DFT results

RPBE//rev-vdW-DF2 run on surface reaction CHCHC_ads → CHC_ads + CH_ads on Ir(211) with an O precoverage of 5.5 × 10¹⁴ atoms/cm², 1.09 nm² cell (remark: not checked against measurements) finished: reaction energy relative to isolated adsorbed species, without coadsorbate interactions = -0.52 eV
rev-vdW-DF2 run on reaction COOH* → CO* + OH* on Al-terminated D0₂₃-ZrAl3(110) (remark: not checked against measurements) finished: reaction energy relative to isolated adsorbed species, without coadsorbate interactions = -0.83 eV
RPBE//rev-vdW-DF2 run on the reaction SiBrN(CH3)2* → SiN(CH3)2* + Br* on Si-terminated Mo5Si3(110) (remark: not checked against measurements) finished: reaction energy relative to isolated adsorbed species, without coadsorbate interactions = -0.72 eV
r2SCAN+rVV10//rev-vdW-DF2 run on the reaction AlHI* → AlI* + H* on Al/Cu-terminated η2-CuAl(001) (axes b < c < a) (remark: this method puts whole depositions too far uphill) finished: reaction energy relative to isolated adsorbed species, without coadsorbate interactions = 0.35 eV
optB88-vdW//rev-vdW-DF2 run on elementary step CH2CH2I* + * → CH2CHI* + H* on Pt(111) (remark: not checked against measurements) finished: reaction energy relative to isolated adsorbed species, without coadsorbate interactions = -0.12 eV
r2SCAN on r2SCAN+rVV10 geometries run on amorphous GeSe, reaction Ge-Ge + HF → Ge-F + H-Ge of one molecule with one Ge-Ge bond, at one 2.59 Å bond picked for a low transition state, with the attacked Ge bonded to 2 Se and 1 Ge, and the leaving Ge to 3 Se and 1 Ge at angles of 107°, 116° and 122° to the bond (remark: the same calculation in r2SCAN+rVV10 missed its lab check on reaction energies; a learned potential made the glass) finished: ΔEr with respect to the isolated gas molecule and the empty glass host (exothermic if < 0) = -0.13 eV
optB88-vdW//rev-vdW-DF2 run on W(C6H6)* + O* ⟶ W* + cyclo[CH(O)CHCHCHCHCH]* over W(110) (remark: this method puts whole depositions too far uphill; an adsorbate's ring lies on the surface, and has nearly left its metal) finished: reaction energy relative to isolated adsorbed species, without coadsorbate interactions = 1.77 eV
PBE0-D3(BJ) on r2SCAN+rVV10 geometries run on Si2N2O glass, reaction Si-O + CH3OH → Si-OCH3 + H-O of one molecule with one Si-O bond, at one 1.64 Å bond picked as typical, with the attacked Si bonded to 1 O and 3 N, and the leaving O to 2 Si at an angle of 114° to the bond (remark: the same calculation in r2SCAN+rVV10 missed its lab check on reaction energies; a learned potential made the glass; other bonds change too; the attacked bond doesn't fully break) finished: ΔEr with respect to the isolated gas molecule and the empty glass host (exothermic if < 0) = 2.40 eV
HSE06-D3(BJ)//r2SCAN+rVV10 with a ωB97M-V cluster correction run on amorphous SiO2 with 4.1 OH per nm², reaction O-H* + O-Sn(OH)3* → (O)2Sn(OH)2* + H2O (condensation; following O-H* + SnCl4 → O-SnCl3* + HCl and then O-SnCl3* + H2O → O-SnCl2(OH)* + HCl and then O-SnCl2(OH)* + H2O → O-SnCl(OH)2* + HCl and then O-SnCl(OH)2* + H2O → O-Sn(OH)3* + HCl; the grafted Sn is bonded to one O and one OH of the surface), 1.45 nm² cell (remark: not checked against measurements; one patch of a glass that a learned potential made) finished: energy of the separated products relative to the initial state = 0.51 eV, ΔE to the adsorbed products (before desorption) = -0.32 eV, energy change on desorption of the product molecule (adsorbed → gas) = 0.83 eV
r2SCAN+rVV10//rev-vdW-DF2 run on reaction cyclo[CCCHCHCH]* → CCHCHCHC* on Al/Cu-terminated θ-CuAl2(101) (remark: not checked against measurements) finished: reaction energy relative to isolated adsorbed species, without coadsorbate interactions = 0.74 eV
r2SCAN+rVV10 run on porous organosilicate glass (SiCOH) with two methyl groups to three Si (modelled as Si27C18O45H54), reaction Si-O + H2S → Si-SH + H-O of one molecule with one Si-O bond, at one 1.63 Å bond picked for a low product, with the attacked Si bonded to 3 O and 1 C, and the leaving O to 2 Si at an angle of 151° to the bond (remark: this method missed its lab check on reaction energies; the glass is a bond-switching model) finished: ΔEr with respect to the isolated gas molecule and the empty glass host (exothermic if < 0) = 0.17 eV
ωB97M-V//r2SCAN+rVV10 run on bare monoclinic ZrO2(-111), ligand transfer O* + PCl3 → O-PCl2* + Cl*, which hands Cl to a top Zr atom (originally bonded to 6 O), 1.33 nm² cell (remark: not checked against measurements; the ligand ends on another atom) finished: ΔE (separated reactants → product, best site) = -3.21 eV
optB88-vdW//rev-vdW-DF2 run on SiH4* + I* → SiH3* + HI* over Mo(110) at an I precoverage of 6.2 per nm², 1.12 nm² cell (remark: not checked against measurements; the layer rearranges into a higher form than its reference, and a lower one may exist; it may split as it lands; an adsorbed state may be short-lived) finished: reaction energy relative to isolated adsorbed species, without coadsorbate interactions = 1.04 eV
r2SCAN on r2SCAN+rVV10 geometries run on GeS2 glass, reaction Ge-S + H2 → Ge-H + H-S of one molecule with one Ge-S bond, at one 2.26 Å bond picked as typical, with the attacked Ge bonded to 4 S, and the leaving S to 2 Ge at an angle of 83° to the bond (remark: the same calculation in r2SCAN+rVV10 missed its lab check on reaction energies; a learned potential made the glass) finished: ΔEr with respect to the isolated gas molecule and the empty glass host (exothermic if < 0) = 0.54 eV
optB88-vdW//rev-vdW-DF2 run on reaction Hf(N(CH3)2)2(NH2)(Cp)* → Hf(N(CH3)2)2(Cp)* + NH2* on Hf/N-terminated HfN(100) (remark: this method puts whole depositions too far uphill) finished: reaction energy relative to isolated adsorbed species, without coadsorbate interactions = 0.23 eV
rev-vdW-DF2 run on Ir(PF3)* → Ir* + PF3* (IrSi(011), b < a < c, Si-terminated, precovered with 16.5 Si nm⁻²), 1.57 nm² cell (remark: this method puts whole depositions too far uphill; the surface itself rearranges; the layer rearranges into a higher form than its reference, and a lower one may exist) finished: reaction energy relative to isolated adsorbed species, without coadsorbate interactions = 0.83 eV